Simulation summary

Within RPBE//r2SCAN+rVV10, the etch step (*Si)3Si• + PF5(g) → (*Si)3SiF + PF4(g) (the dangling bond taking F from PF5) on Si(111) with a single hydrogen atom chemisorbed on each first-layer silicon atom (1.15 nm² cell) (remark: not checked against measurements) is found to have an energy of adsorption before reaction (negative = favourable) of 0.10 eV, a ΔE<sub>rxn</sub> with reactants and products at infinite separation of -0.46 eV, an E(adsorbed products) − E(separated reactants) of -0.40 eV and a desorption energy of the gas-phase product of -0.06 eV.
The Va<sub>N</sub>–Si<sub>N</sub> pair in β-silicon nitride (charge -3, spin 1/2, on the N site with 3 Si at a mean 1.74 Å and the N site with 3 Si at a mean 1.74 Å, about C1 symmetry, nucleus: Si with 4 N at 1.71 to 1.75 Å, 3.23 Å from the atom with the most spin) was studied in PBEsol on HSE06 geometries, where its local spin population from Voronoi analysis equals 0.017 electrons.
An O atom (in CHO2; bonded to C, and to Hf of the surface; one of 2 alike) of reacted HCOOH (split into CHO2 (on Hf) and H (on O)) on (-111)-oriented monoclinic HfO<sub>2</sub> after surface hydroxylation (2.3 × 10¹⁴ terminal and 2.3 × 10¹⁴ bridging OH groups/cm²) (coverage 0.76 per nm²) was studied in HSE06 ΔSCF on r2SCAN+rVV10 geometries (remark: its lab check passed, but had no case like this; other products may be lower), where its oxygen 1s ionisation energy referred to the adsorbate-free surface's vacuum level after calibration against a single measured line equals 537.46 eV and its O 1s binding energy shift relative to the substrate peak equals 2.27 eV.
an isolated neutral Cu–Pd atom pair (lowest electronic state found, relative to the separate atoms) was studied in scalar-relativistic r2SCAN (remark: not checked against measurements), where its pair interaction energy at an interatomic distance of 0.3 Å equals 8415.4 eV, its pair interaction energy at an interatomic distance of 0.35 Å equals 5652.2 eV, its pair interaction energy at an interatomic distance of 0.4 Å equals 3917.1 eV, its pair interaction energy at an interatomic distance of 0.45 Å equals 2815.3 eV, its pair interaction energy at an interatomic distance of 0.5 Å equals 2051.5 eV and its pair interaction energy at an interatomic distance of 0.6 Å equals 1066.7 eV.
Within r²SCAN, Pca2₁ Hf<sub>0.5</sub>Zr<sub>0.5</sub>O<sub>2</sub> with 3.12% Si on the cation sites (stress-free, one quasi-random Zr16Hf15SiO64 cell, single domain, axis 1 the long one and 3 along the polarization as counted from fluorite) (remark: not checked against measurements) is found to have an elastic stiffness constant C<sub>11</sub> of 365 GPa, an elastic stiffness constant C<sub>22</sub> of 387 GPa, an elastic stiffness constant C<sub>33</sub> of 377 GPa, an elastic stiffness constant C<sub>23</sub> of 131 GPa, an elastic stiffness constant C<sub>13</sub> of 107 GPa and an elastic stiffness constant C<sub>12</sub> of 140 GPa.
Within r²SCAN, W<sub>i</sub> in rutile titanium dioxide [P4<sub>2</sub>/mnm, No. 136] (remark: the spin is unsure; a lower state may be missing; this charge state isn't settled) is found to have a W site-projected magnetic moment inside the PAW augmentation sphere, defect charge +1 of 0.59 μ_B.
The reaction O-H* + MoO2Cl2 → O-MoO2Cl* + HCl at a full inhibitor layer of butyltrihydroxysilane (bound by Si(nBu)(OH)3 + OH* → SiC4H11O3* + H2O; 3.6 per nm²) on amorphous Al<sub>2</sub>O<sub>3</sub> with 7.2 OH/nm² (1.11 nm² cell) was studied in r2SCAN+rVV10 (remark: not checked against measurements; one patch of a glass that a learned potential made; the separated products may be too high; the slab has a lower form), where its reaction energy between isolated reactants and isolated products equals -0.02 eV.
V_O near an interface of HfO<sub>2</sub>/SiO<sub>2</sub>/Si(001) (2.1 Å into the amorphous SiO2 from interface 2, the first interface of SiO2 with HfO2, at a site bonded to 2 Si) was studied in HSE06 (remark: one site in one model), where its net spin polarization N↑ − N↓ in charge state 0 equals 0.00 μ_B and its d<sub>min</sub>(Si–Si) across the vacancy, q = 0 equals 2.38 Å.
Within r2SCAN-D4/SMD//B3LYP-D4 with no outer waters, the aqueous conversion of [Ta(C3H7NO2)(OH)5] (octahedral, singlet, ligand bound by 1 carboxyl O, protonated at amine N) to [TaO(C3H7NO2)(OH)3(H2O)] (octahedral, singlet, ligand bound by 1 carboxyl O, protonated at amine N) (balanced by liquid water; ligand, in any protonation state: β-alaninate) (remark: not checked against measurements) is found to have a standard Gibbs energy change at 25 °C of 5.2 kJ mol⁻¹.
Within r²SCAN, an In atom (bonded to 6 O; 2.72 Å from the defect) at an O vacancy holding two H (charge +2; as one H on metal and a hydroxyl; the missing O was bonded to 2 In and 1 Ga; nearest metals Ga at 1.8 Å, In at 2.3 Å, In at 2.4 Å, Ga at 3.2 Å and In at 3.4 Å) in amorphous InGaZnO4 of low density (5.24 g/cm³) (remark: such values missed their lab check, which had only other elements; a learned potential made the glass) is found to have a ¹¹⁵In nuclear quadrupole coupling constant (C_Q) of -270 MHz and a η<sub>Q</sub> of 0.48.
Within r²SCAN, an In atom (bonded to 6 O; 2.57 Å from the defect) at interstitial H (charge -1; as a hydroxyl; nearest metals Zn at 2.4 Å, In at 2.5 Å, In at 2.5 Å, In at 2.6 Å and In at 2.9 Å) in amorphous In-Ga-Zn oxide (In:Ga:Zn = 2:3:1) (remark: such values missed their lab check, which had only other elements; a learned potential made the glass; metals trap two of the electrons, and in HSE06 such forms are almost never as stable as charge +1; includes a lasting rearrangement of the glass) is found to have a ¹¹⁵In nuclear quadrupole coupling constant (C_Q) of -293 MHz and a η<sub>Q</sub> of 0.38.
Within LAK on r2SCAN geometries, an O atom (bonded to 1 In and 3 Zn; 3.44 Å from the defect) at an O vacancy holding two H (charge +2; as one H on metal and a hydroxyl; the missing O was bonded to 2 In and 2 Zn; nearest metals Zn at 1.9 Å, In at 2.0 Å, In at 2.3 Å, Zn at 3.0 Å and Zn at 3.5 Å) in amorphous InZnO_x (In/Zn = 1/2) (remark: such values missed their lab check; a learned potential made the glass; the sign means little, as η is near 1) is found to have a ¹⁷O quadrupole coupling constant (C_Q) of -2.49 MHz.
Within ωB97X-D3(BJ), gaseous SnBr4 (name: tin tetrabromide) is found to have a zero-point energy correction of 0.095 eV, a minimum harmonic frequency ω<sub>min</sub> of 60 1/cm and an ω<sub>max</sub> (harmonic) of 303 1/cm.
Within transition-state theory on ωB97M-V//r2SCAN+rVV10, the reaction O-H* + Ru(chd)(CO)3 → O-Ru(CO)3(chd·H)* (Ru(chd)(CO)3 = tricarbonyl(1,3-cyclohexadiene)ruthenium) at a full inhibitor layer of (dimethylamino)trimethylsilane (bound by SiMe3(NMe2) + H* → SiC3H9* + C2H7N; 0.7 per nm²) on methylated amorphous SiO<sub>2</sub> with 2.8 Si-CH<sub>3</sub>/nm² and 1.4 OH/nm² (model of SiOCH) (1.45 nm² cell, gas at 10 Pa) (remark: not checked against measurements; from a constrained structure, not a true saddle; one patch of a glass that a learned potential made; the final products' energy is unknown; the slab may have a lower form; with estimated vibrations) is found to have a log10 of the site-normalised net rate (s⁻¹) at 150 °C, parallel reactions not considered of -43.5, a log10 of the site-normalised net rate (s⁻¹) at 250 °C, parallel reactions not considered of -35.7 and a log10 of the site-normalised net rate (s⁻¹) at 350 °C, parallel reactions not considered of -30.4.
(La, Al) co-substituted perovskite SrTiO<sub>3</sub> (1 La on Sr sites and 1 Al on Ti sites per 4 formula units) (lowest arrangement found, (110) film at +2% biaxial strain, space group P1, pseudocubic axes a ≤ b) was studied in PBEsol on r2SCAN+rVV10 geometries (remark: not checked against measurements; for one orientation of the dopants), where its ⟨Z*<sub>aa</sub>⟩ of O equals -2.90 e, its average Born effective charge of O along the b axis equals -2.94 e and its average c-axis Born charge of oxygen equals -2.94 e.
The Va<sub>Si</sub>–Al<sub>Si</sub> pair in 4H-silicon carbide (in the lowest form on its migration path) was studied in PBEsol (remark: a rival form or path lies close; the pair may not be bound; the supercell may bias an open shell's anisotropy; not checked against measurements), where its P<sub>min</sub> (q = -1, E<sub>F</sub> at VBM), lowest principal value of the elastic dipole tensor P<sub>ij</sub> (P > 0 for expansion) equals -21.0 eV, its intermediate principal value of the elastic dipole tensor (positive = expansive) for charge state -1, Fermi level at the VBM equals -7.9 eV and its maximum principal elastic dipole, charge -1, E<sub>F</sub> − E<sub>VBM</sub> = 0 (positive for expansion) equals 4.0 eV.
gas-phase CBr<sub>2</sub>I<sub>2</sub> fragmenting into CBrI<sub>2</sub> and atomic bromine was studied in B2GP-PLYP-D3(BJ)//ωB97X-D3(BJ) (remark: not checked against measurements), where its bond dissociation energy at 0 K equals 2.22 eV.
Ru(0001) with adsorbed CHICO was studied in rev-vdW-DF2 (remark: this method missed its lab check; some starts fell apart, so it may be short-lived), where its E<sub>ads</sub> (negative if bound) equals -3.32 eV and its E<sub>f</sub> (vs. H<sub>2</sub>O(g), CH<sub>4</sub>(g), HI(g), H<sub>2</sub>(g)) equals 1.29 eV.
Within harmonic transition-state theory on r2SCAN+rVV10//rev-vdW-DF2, the surface reaction C<sub>2</sub>H<sub>2</sub>_ads → CHC_ads + H_ads on Rh(111) with 4.0 × 10¹⁴ cm⁻² of preadsorbed CH<sub>3</sub>C (1.01 nm² cell) (remark: the same calculation in rev-vdW-DF2 missed its lab check on clean surfaces' barriers; any barrier to entering the layer is left out; the slab's lower magnetic state isn't used) is found to have a log10 of the reactive sticking probability at 300 °C, assuming no blocking by the layer of 0.0.
Within LAK on r2SCAN geometries, amorphous In-Ga-Zn oxide (In:Ga:Zn = 2:1:2) (defect-free) (remark: such values missed their lab check; a learned potential made the glass) is found to have an ensemble average of the mean ¹⁷O C_Q magnitude over 4 quenched structures of 2.97 MHz, a smallest site-averaged ¹⁷O C_Q magnitude among 4 quenched models of 2.86 MHz, a ¹⁷O NMR quadrupolar coupling C_Q (mean absolute value, maximum over 4 melt-quench models) of 3.16 MHz, a scatter (1σ) of the mean size of the quadrupole coupling C_Q of ¹⁷O (over 4 quenched samples) of 0.13 MHz, a mean size of the quadrupole coupling C_Q of ⁶⁷Zn (mean over 4 quenched samples) of 21.9 MHz and a mean size of the quadrupole coupling C_Q of ⁶⁷Zn (lowest of 4 quenched samples) of 19.8 MHz.
Interstitial C paired with Mo substituting for Cu in Cu (copper) [Fm-3m, No. 225] (108-site supercell, 4.09 Å apart, sharing 1 host neighbour, C beside 6 Cu) was studied in r²SCAN (remark: not checked against measurements), where its binding energy (positive for attraction) equals 0.033 eV.
Within r2SCAN+rVV10, a single Mo adatom on Co(0001) with 0.25 ML Pb substituted into the top layer (remark: this method missed its lab check on metal adatoms; the adatom is metastable, as it's lower once it enters or rearranges the surface; the added element's arrangement is assumed) is found to have an energy of adsorption from the free atom (negative for stable adsorption) of -3.385 eV.
Within r2SCAN+rVV10, tBuNH2 adsorbed on bare Mo(110) (coverage 0.89 per nm², intact) is found to have a Bader charge on the adsorbate (net, positive for electron loss) of 0.01 e and a ΔΦ of -1.18 eV.
Within r²SCAN, boron diffusing interstitially in TiC (titanium carbide) [Fm-3m, No. 225] (remark: not checked against measurements) is found to have a classical energy barrier to three-dimensional migration (no ZPE) of 1.28 eV and a zero-point-corrected energy barrier to three-dimensional migration of 1.29 eV.
Within harmonic transition-state theory on r2SCAN+rVV10//rev-vdW-DF2, the splitting of surface-bound CH<sub>3</sub>N into surface-bound CH<sub>2</sub>N and one hydrogen adatom on the silicon/titanium-terminated (131) face of C54 TiSi<sub>2</sub> (a-axis shortest, c-axis longest) (remark: the same calculation in rev-vdW-DF2 missed its lab check on barriers) is found to have a log10 of the forward rate constant in s⁻¹ at 200 °C of 4.8, a log10 of the forward rate constant in s⁻¹ at 300 °C of 6.1, a log10 of the forward rate constant in s⁻¹ at 400 °C of 7.1 and a log10(k<sub>rev</sub>/s⁻¹) at 300 °C, per site at unit coverages of 8.9.
the insertion ZrCl<sub>4</sub>(g) + SiF<sub>2</sub>(g) → Zr(SiClF<sub>2</sub>)Cl<sub>3</sub>(g) was studied in CCSD(T)//ωB97X-D3(BJ) (remark: the same calculation in ωB97M-V missed its lab check on transition metals' reaction enthalpies; the bond is only partly broken in the product), where its enthalpy of reaction at 298 K equals -24.9 kJ mol⁻¹.
Within scalar-relativistic r2SCAN, an isolated neutral P–In atom pair (lowest electronic state found, spin-unrestricted) (remark: spin-contaminated, so the true ground state's may differ) is found to have a N↑ − N↓ at 0.6 Å separation of 0.00.
Within PBEsol ΔSCF on HSE06+D3(BJ) geometries, the mean line of the regular Al atoms inside the amorphous Al2O3 in a stack of amorphous Al<sub>2</sub>O<sub>3</sub> film on a monolayer of MoS<sub>2</sub> (remark: one small model of the interface) is found to have a core-level Al 2p binding energy (from the valence band maximum of monolayer MoS2, calibrated to one measured line) of 73.28 eV.
Within r2SCAN on r2SCAN+rVV10 geometries, a surface Ta atom (bonded to 5 N, and to F and Mo of the adsorbate; 0.2 Å below the adsorbate-free surface's top heavy atom) beside reacted MoF6 (split into F5Mo (on N and Ta) and F (on Ta)) on bare cubic TaN(100), distorted (coverage 0.65 per nm²) (remark: the thin slab distorts; the surface is metastable, as it has a lower form; other products may be lower) is found to have a Bader atomic charge q(Ta) in the electronic ground state of 2.15 e and a Bader atomic charge q(Ta) in the core-hole final state, hole charge counted of 1.74 e.
the protolytic equilibrium [RuO(O<sub>2</sub>)(OH)<sub>2</sub>(H<sub>2</sub>O)] ⇌ [RuO(O<sub>2</sub>)(OH)<sub>3</sub>]⁻ + H⁺ in aqueous medium (ligand, in any protonation state: peroxide) was studied in ωB97M-V/C-PCM//B3LYP-D4 with no outer waters and a literature proton hydration energy (remark: the same calculation in ωB97M-V/SMD missed its lab check; a ligand is largely a radical, so the oxidation state is only formal), where its ionisation constant pKa at 25 °C equals -1.1.
Within PBEsol, ZrO<sub>2</sub>:Pb (Pca2₁, 3.12% cation-site substitution, 1.56% of O sites vacant for charge balance) (stress-free, one quasi-random Zr31PbO63 cell) (remark: not checked against measurements) is found to have a ⟨ε<sub>∞</sub>⟩ of 5.59.
Within RPBE on rescaled r2SCAN geometries, B at a vacancy trap on the Al sublattice of RuAl (ruthenium aluminide) [Pm-3m, No. 221] (B next to 8 Ru and 6 Al) (remark: not checked against measurements; the lone vacancy reconstructs, with one Ru atom moved from its own site to a site of Al) is found to have a binding energy of interstitial boron to the vacancy excluding ZPE (positive for attraction) of 2.34 eV and a B–vacancy binding energy (relative to interstitial B, positive for attraction, with r2SCAN ZPE correction) of 2.43 eV.